At the r2SCAN+rVV10 level, an unsupported w-ZnO(11-20) film (P6_3mc, 10 cation layers) (with 2 adsorbed H<sub>2</sub>O per face in a 29 Å² surface unit cell) (remark: not checked against measurements) shows an excess energy over bulk wurtzite (space group P63mc) and isolated H<sub>2</sub>O at 0 K of -34.3 meV per cation.
According to one-shot HSE06 on r2SCAN+rVV10 orbitals and geometries, a free-standing (10-10) film of 6 cation layers cut from wurtzite (P63mc) AlN (2×1 cell, with 2 H2O taken up on each face per 31 Å² cell) (remark: not checked against measurements) has an excess energy over bulk wurtzite (space group P63mc) and isolated H<sub>2</sub>O at 0 K of -136.9 meV per cation.
According to r2SCAN on r2SCAN+rVV10 geometries, an unsupported w-GaN(10-10) film (P6_3mc, 6 cation layers) (2×1 surface unit cell, area 33 Å², H<sub>2</sub>O adsorbed on both sides, 3 on each) (remark: not checked against measurements) has an excess energy over bulk wurtzite (space group P63mc) and isolated H<sub>2</sub>O at 0 K of -160.4 meV per cation.